DFT results

1. PrSmO<sub>3</sub> (P3m1, #156): PBEsol net magnetization 1.40 μ_B/atom
2. MnFeCo<sub>3</sub>Pt<sub>3</sub> (P4mm, #99): WC net magnetization 1.50 μ_B/atom
3. Ba<sub>2</sub>SmPaO<sub>6</sub> (Fm-3m, #225): HSE06 net magnetization 0.50 μ_B/atom
4. K<sub>3</sub>CrF<sub>6</sub> (Fm-3m, #225): PBEsol net magnetization 0.30 μ_B/atom
5. KMgNiO<sub>6</sub>I (P312, #149), (0001) in-plane biaxial strain of +1.2%: PBEsol+U net magnetization 0.20 μ_B/atom
6. Fe<sub>2</sub>CoPt<sub>5</sub>Ni<sub>2</sub> (P4mm, #99), (100) in-plane biaxial strain of +1%: PBE net magnetization 1.09 μ_B/atom
7. Ni<sub>2</sub>Mn<sub>3</sub>O<sub>8</sub> (Cmce, #64): PBE+U net magnetization 0.39 μ_B/atom
8. RuNbO<sub>4</sub> (Cmmm, #65), applied [100]–[010] shear of +0.75%: PBE net magnetization 0.17 μ_B/atom
9. Pb2MnB2O6 (P21/c): r2SCAN net magnetization 0.00 μ_B/atom
10. corundum V<sub>2</sub>O<sub>3</sub> (R-3c, #167), (10-10) in-plane biaxial strain of -2%: PBEsol net magnetization 0.43 μ_B/atom
11. Y<sub>2</sub>MnTiO<sub>6</sub> (P4/mmm, #123): PBEsol net magnetization 0.28 μ_B/atom
12. RhCo<sub>3</sub> (R-3m, #166): PBE net magnetization 1.44 μ_B/atom
13. cubic antiperovskite Fe<sub>3</sub>ZnC, (001) in-plane biaxial strain of -0.8%: PBEsol net magnetization 0.81 μ_B/atom
14. BiVTe4 (Pmn21): LDA net magnetization 0.16 μ_B/atom
15. CuCl<sub>2</sub> (P-3m1, #164): r²SCAN+D3(BJ) net magnetization 0.33 μ_B/atom
16. GeMnO<sub>3</sub> (R-3, #148): LDA+U net magnetization 0.60 μ_B/atom
17. Fe2IrCo (Cmmm): r2SCAN net magnetization 2.14 μ_B/atom
18. Fe<sub>2</sub>CoCu (Cmmm, #65): TPSS net magnetization 1.64 μ_B/atom
19. Mn6InSb (P-6m2), spins ferromagnetic: MS2 net magnetization 1.26 μ_B/atom
20. Na<sub>2</sub>FeO<sub>4</sub> (Cmcm, #63), opposite spins on successive (001) layers: LDA+U net magnetization 0.00 μ_B/atom
21. TaVCo<sub>4</sub> (F-43m, #216), -3.6% axial strain in the [001] direction: LDA (remark: doubtful) net magnetization 0.00 μ_B/atom
22. Sr<sub>2</sub>HfMnO<sub>6</sub> (P4/mmm, #123), pressurized to 5 GPa: PBEsol (remark: not the ground state) net magnetization 0.30 μ_B/atom
23. Fe<sub>3</sub>Co<sub>2</sub>Ni (Cmmm, #65), -0.5% axial strain in the [010] direction: PBE net magnetization 2.05 μ_B/atom
24. V<sub>2</sub>NiO<sub>3</sub>F<sub>3</sub> (Pc, #7): r2SCAN net magnetization 0.56 μ_B/atom
25. TiNbCo4 (F-43m), +3.6% biaxial strain in the (111) plane: LDA net magnetization 0.00 μ_B/atom
26. HgMnSSe (Cm, #8), (001) in-plane biaxial strain of +4.5%: PBEsol net magnetization 0.00 μ_B/atom
27. Mg2CoAlO5 (Ima2): r2SCAN net magnetization 0.00 μ_B/atom
28. ZrFe<sub>4</sub>Si<sub>2</sub> (P4<sub>2</sub>/mnm, #136): PBE net magnetization 0.52 μ_B/atom
29. MnFe<sub>2</sub>Pd<sub>4</sub>Co<sub>5</sub> (Pmm2, #25): PBEsol net magnetization 1.51 μ_B/atom
30. MnCoFe<sub>2</sub> (C2/m, #12), applied [100]–[010] shear of +3.38%: PBEsol (remark: doubtful) net magnetization 0.55 μ_B/atom
31. ilmenite-type MnNiO3 (R-3), -1.6% biaxial strain in the (11-20) plane: PBE+U net magnetization 0.20 μ_B/atom [experimental value: unstrained MnNiO3 (R-3): saturation moment per atom = 0.152 μB (0 K)]
32. RuCoRh (P3m1, #156): SCAN net magnetization 0.70 μ_B/atom